When Ru_Al substitutional defect at the coincidence-site interface of NiAl(110) and Ta-terminated WC-structured TaN(0001) (1 solute per 1.51 nm², 13:20 surface unit cell match, twist angle 16.1°, TaN strain 1.5% and -0.6%) is calculated with GGA-PBEsol (remark: not checked against measurements; an idealized interface, with no sites tried inside the TaN), the ΔE$_{seg}$ for the lowest-energy segregation site, bulk NiAl substitutional reference (negative = attractive) is -1.55 eV.

When W substituting for Ni at the Σ3 (112)[1-10] symmetric tilt grain boundary in CsCl-type NiAl (one solute atom per 0.80 nm²) is calculated with RPBE (remark: not checked against measurements), the ΔE$_{seg}$ for the lowest-energy segregation site, bulk NiAl substitutional reference (negative = attractive) is -0.40 eV.

When Co on the Ni site at the coincidence interface between NiAl(110) and Si-terminated 3C-SiC(111) (solute in place of Ni, 3.1 Å away from the interface plane, areal density one solute per 1.16 nm², 10:14 cell matching, rotation angle 10.9°, SiC in-plane strains of 1.4% and -0.6%) is calculated with r²SCAN (remark: not checked against measurements; an idealized interface, with no sites tried inside the SiC), the segregation energy from substitutional solution in the NiAl bulk (negative when the solute is bound) is -0.11 eV.

When interfacial Ru replacing Al in the CSL-matched interface of bcc Ta(110) with NiAl(110) (substitution at the Al site under greatest compression, one solute per 0.70 nm², 2:3 surface-cell ratio, relative rotation 0°, Ta under 0.1% and 0.1% strain) is calculated with r²SCAN (remark: not checked against measurements; an idealized interface, with no sites tried inside the Ta), the segregation energy from substitutional solution in the NiAl bulk (negative when the solute is bound) is 0.06 eV.